formula, symmetry, case, theory, result
fluorite-type In2Au, -, [111] axis strained uniaxially by +0.8%, AM05, lowest q = 0 optical phonon frequency ν_opt (minus sign if imaginary) 117.5 cm^-1
orthorhombic Pt2Ge3SeTe4, Imm2, -, DFT (r2SCAN), lowest q = 0 optical phonon frequency ν_opt (minus sign if imaginary) 39.90 cm^-1
rhombohedral IrCuS2, R-3m, -, DFT (PBEsol), lowest q = 0 optical phonon frequency ν_opt (minus sign if imaginary) 97.26 cm^-1
NbAgNi4, F-43m, -, optPBE-vdW, lowest q = 0 optical phonon frequency ν_opt (minus sign if imaginary) 92.42 cm^-1
CaRe2O8, P-3m1, -, r2SCAN+D3(BJ), lowest q = 0 optical phonon frequency ν_opt (minus sign if imaginary) 66.19 cm^-1
trigonal Na2TeF6, P-31m, -, hybrid DFT (HSE06), lowest q = 0 optical phonon frequency ν_opt (minus sign if imaginary) -71.74 cm^-1
cubic Ag3V, Pm-3m, -, DFT (PBEsol), lowest q = 0 optical phonon frequency ν_opt (minus sign if imaginary) 114.7 cm^-1
InAl4Sb5, Cm, -, PET-OMat-S+D3(BJ) (machine-learned potential), lowest q = 0 optical phonon frequency ν_opt (minus sign if imaginary) 40.83 cm^-1
B19 AuTi, -, "biaxial ε_∥ = -1%, (100) plane", PET-OMat-S (machine-learned potential), lowest q = 0 optical phonon frequency ν_opt (minus sign if imaginary) 71.18 cm^-1
tetragonal Pd2YLa, P4/mmm, -, PET-OMat-S (machine-learned potential), lowest q = 0 optical phonon frequency ν_opt (minus sign if imaginary) 50.12 cm^-1
hexagonal BaO, P63/mmc, -, SevenNet-0 (machine-learned potential), lowest q = 0 optical phonon frequency ν_opt (minus sign if imaginary) 82.94 cm^-1
monoclinic Cu3KO2, P2, -, DFT (PBEsol), lowest q = 0 optical phonon frequency ν_opt (minus sign if imaginary) 39.43 cm^-1
hexagonal LuRbO2, P63/mmc, -, PET-OMAD-S (machine-learned potential), lowest q = 0 optical phonon frequency ν_opt (minus sign if imaginary) 51.27 cm^-1
tetragonal Ti2GeAsTe2, P-4m2, -, r2SCAN+D3(BJ), lowest q = 0 optical phonon frequency ν_opt (minus sign if imaginary) 69.19 cm^-1
cubic PtRhGe, F-43m, -, optB86b-vdW, lowest q = 0 optical phonon frequency ν_opt (minus sign if imaginary) 182.2 cm^-1
GaAl4P5, I-4m2, -, GFN1-xTB (tight binding), lowest q = 0 optical phonon frequency ν_opt (minus sign if imaginary) 80.00 cm^-1
trigonal HgCd3STe3, P3m1, [11-20] axis strained uniaxially by -1.5%, SOGGA11, lowest q = 0 optical phonon frequency ν_opt (minus sign if imaginary) 21.84 cm^-1
tetragonal AgMgCa, I4mm, -, DFT (PBEsol), lowest q = 0 optical phonon frequency ν_opt (minus sign if imaginary) 121.4 cm^-1; ρ_ph(300 K) in the ab plane 13.31 uOhm cm; phonon-limited resistivity along the c axis at 300 K 15.75 uOhm cm; EPC constant λ 0.306; electron mean free path at 300 K 10.62 nm
monoclinic SnSi2Ge3, Cm, "biaxial ε_∥ = +2%, (001) plane", DFT (r2SCAN), lowest q = 0 optical phonon frequency ν_opt (minus sign if imaginary) 75.03 cm^-1
trigonal VTa2SiC4, P3m1, -, DFT (r2SCAN), lowest q = 0 optical phonon frequency ν_opt (minus sign if imaginary) 74.40 cm^-1
orthorhombic Zn2BeS3, Imm2, -, DFT (r2SCAN), lowest q = 0 optical phonon frequency ν_opt (minus sign if imaginary) 94.49 cm^-1; ε_∞ (isotropic average) 5.291; zero-frequency electronic refractive index (directional average) 2.300
tetragonal Ru5NiPd2, I4/mmm, -, PET-OMat-S (machine-learned potential), lowest q = 0 optical phonon frequency ν_opt (minus sign if imaginary) 97.81 cm^-1
tetragonal TiSiC2, P-4m2, -, DFT (PBEsol), lowest q = 0 optical phonon frequency ν_opt (minus sign if imaginary) 137.5 cm^-1
cubic AgLiNaP, F-43m, -, DFT (PBEsol), lowest q = 0 optical phonon frequency ν_opt (minus sign if imaginary) 116.2 cm^-1